AlS in P-3m1 by r2SCAN+D3(BJ) → Hill-averaged shear modulus G_H 19.86 GPa, VRH Young's modulus 49.96 GPa, elastic tensor component C11 118.7 GPa, elastic tensor component C12 32.68 GPa, elastic tensor component C13 9.71 GPa
trigonal Cd5PbS6 in No. 156 by GGA-PBEsol → cell parameter a 4.150 Å, lattice constant c 21.10 Å, ρ_calc 5.073 g/cm³, mean nearest-neighbour (NN) spacing 2.549 Å
mu-phase Ni6Ta7 by PET-OMat-S (machine-learned potential) → B_0 201 GPa
RbTlIn2ICl3 in Pm by GGA-PBEsol → cell volume per atom 35.1 Å³/atom
ZrTeSe4 in C2/m, -1.5% biaxial strain in the (100) plane by DFT-LDA → hole conductivity effective mass (directional harmonic mean) 0.096 mₑ, strain energy per atom 4.285 meV per atom, mean in-plane normal stress in the tension-positive convention -1.843 GPa
SiC in P3m1, -2% uniaxial strain along [1-100] by HSE → computed electronic band gap 2.40 eV [experiment: unstrained SiC (6H, P63mc): band gap = 3.0 eV (300 K, indirect)]
NbRu5Al4 in P4/mmm, at 6 GPa by GGA-PBEsol → N(E) within ~0.2 eV of E_F 0.609 states/eV per atom
trigonal Mo3Ti3CN2 in No. 157 by BEEF-vdW → N(E) within ~0.2 eV of E_F 0.407 states/eV per atom
orthorhombic Cu3Pt2Ir in No. 47, lattice fixed to that of CoPt2Cu3 by OFR2 → N(E) within ~0.2 eV of E_F 0.700 states/eV per atom
monoclinic In6PN2Sb3 in No. 8 by HSE → N(E) within ~0.4 eV of E_F 0.137 states/eV per atom
Sr2AgAuO4 in C2/m by GGA-PBEsol → Hill-averaged shear modulus G_H 33.37 GPa, VRH Young's modulus 89.31 GPa, Poisson's ratio (Hill) 0.338, longitudinal acoustic velocity (polycrystalline average) 4.311 km s⁻¹, transverse sound velocity v_t of the polycrystalline aggregate 2.132 km s⁻¹
Cu2ZnCdGa2S6 in P1, +1.2% biaxial strain in the (001) plane by BEEF-vdW → hole conductivity effective mass (directional harmonic mean) 0.421 mₑ
trigonal SnZrHfTe6 in No. 156 by r2SCAN+rVV10 → ρ_calc 6.704 g/cm³, mean nearest-neighbour (NN) spacing 2.913 Å, cell parameter a 4.028 Å, lattice constant c 20.34 Å, avg. NN distance at the Sn site (6 neighbors) 2.929 Å
Hf2VS2Se4 in P-3m1, +0.8% uniaxial strain along [0001] by HSE06+D3(BJ) → net magnetic moment μ 0.11 μB per atom
monoclinic NbInO4 in No. 13 by GW (G0W0@HSE06) → computed minimum direct band gap 5.356 eV, median optical transition energy 9.364 eV
SnSbF5 in P1 by vdW-DF-C09 (remark: doubtful) → conduction-band effective mass 1.47 mₑ
hexagonal Sn2NiZr6 in No. 189 by GAM → cell volume per atom 21.6 Å³/atom
trigonal ZnPb5S3Te3 in No. 156, lattice fixed to that of Pb5CdS3Te3 by r2SCANh → computed minimum direct band gap 1.462 eV, median optical transition energy 3.233 eV
orthorhombic BiNi4Hf4Sb3 in No. 42 by r2SCAN+rVV10 → N(E) within ~0.4 eV of E_F 0.542 states/eV per atom
tetragonal Co2NbV3 in No. 123 by r²SCAN (remark: doubtful) → elastic tensor component C44 74.75 GPa, Poisson's ratio (Hill) 0.362
orthorhombic Pb3HgSe2Te2 in No. 65, (010) in-plane biaxial strain of +2.4%, no out-of-plane cell relaxation by r²SCAN → mean nearest-neighbour (NN) spacing 3.087 Å, shortest center-to-vertex distance in the Te coordination polyhedron 3.025 Å, distance from tellurium to the furthest atom in its first coordination sphere 3.294 Å
orthorhombic AlRh2Nd2 in No. 71, at 5 GPa by GGA-PBEsol → cell parameter a 4.138 Å, b 5.651 Å, lattice constant c 8.275 Å, ρ_calc 8.947 g/cm³, mean nearest-neighbour (NN) spacing 2.667 Å, avg. NN distance at the Rh site (10 neighbors) 2.838 Å
cubic CaSiO3 perovskite, (001) in-plane biaxial strain of -2.25%, no out-of-plane cell relaxation by TPSS → conduction-band effective mass 0.49 mₑ
Ti10SeS7 in P1, on the lattice of Pt10SeS7 by r²SCAN → mean nearest-neighbour (NN) spacing 2.446 Å, avg. NN distance at the Ti site (6 neighbors) 2.615 Å